First-principles data

Within r2SCAN+rVV10, the band of the symmetric N-H stretch of weakly hydrogen-bonded NH2 bonded to Si (2 modes per cell) at the reacting site after the step N-H* + Si(nPr)Cl3 → N-Si(nPr)Cl2* + HCl on β-phase Si3N4 (0001) surface with areal densities of 6.0 NH2/nm² and 6.0 NH/nm² (1.5 nm² cell) (remark: such values missed their lab check in r2SCAN+rVV10; the product may have lower forms; rough for a hydrogen-bonded group) is found to have an anharmonic wavenumber (Morse estimate) of 3344 cm-1.